[DFT (PBE)] 3C-SiC, (110) slab, slab thickness 7.7 Å, H-passivated: surface energy relative to the bulk and H2 molecules = -0.113 J/m²
[DFT (PBEsol)] Sn3Ge2Si (space group P3m1, #156), (11-20) slab, slab thickness 4.3 Å, H-passivated: surface energy relative to the bulk and H2 molecules = 0.266 J/m²
[DFT (PBEsol)] Si3Ge (space group Cc, #9), (010) slab, slab thickness 10.0 Å, H-passivated: surface energy relative to the bulk and H2 molecules = 0.195 J/m²
[PBE+D3(BJ)] SnGeSi (space group C2/m, #12), (001) slab, slab thickness 10.6 Å, H-passivated (remark: doubtful: it includes the strain energy of another functional's geometry): surface energy relative to the bulk and H2 molecules = 0.746 J/m²
[DFT (PBE)] diamond cubic Sn, (001) slab, slab thickness 5.0 Å, H-passivated: surface energy relative to the bulk and H2 molecules = 0.625 J/m²
[DFT (PBEsol)] diamond cubic Si (space group Fd-3m), (111) surface, 18.8 Å film, hydrogen-capped: surface energy relative to the bulk and H2 molecules = 0.166 J/m²
[DFT (PBE)] 4H-Ge (space group P6_3/mmc, #194), (0001) slab, slab thickness 6.7 Å, H-passivated: surface energy relative to the bulk and H2 molecules = 0.230 J/m²
[DFT (PBE)] SnGe (space group R-3m, #166), (0001) slab, slab thickness 21.2 Å, H-passivated (remark: doubtful: it includes the strain energy of another functional's geometry): surface energy relative to the bulk and H2 molecules = 0.354 J/m²
[r2SCAN meta-GGA] SnSi5 (space group P3m1), (11-20) surface, 4.0 Å film, hydrogen-capped: surface energy relative to the bulk and H2 molecules = 0.110 J/m²
[DFT (PBEsol)] SiSn (space group Pmm2), (100) surface, 14.7 Å film, hydrogen-capped: surface energy relative to the bulk and H2 molecules = 0.213 J/m²
[DFT (PBEsol)] SnSi2 (space group Imma, #74), (100) slab, slab thickness 6.1 Å, H-passivated: surface energy relative to the bulk and H2 molecules = 0.176 J/m²
[PET-MAD-S 1.6 (machine-learned potential)] zinc-blende SiGe, (110) slab, slab thickness 9.9 Å, H-passivated: surface energy relative to the bulk and H2 molecules = 0.319 J/m²